Computed values

Formula  Symmetry  Theory  Hole effective mass m<sub>h</sub>* harmonically averaged over directions [m_e]  Modulus of rigidity (Hill average) [GPa]  VRH Young's modulus [GPa]  Elastic stiffness c11 [GPa]  Elastic stiffness c12 [GPa]
Cd<sub>2</sub>Mg<sub>2</sub>SSe<sub>3</sub>  P3m1, No. 156  r2SCAN  0.470  16.58  45.05  76.66  44.66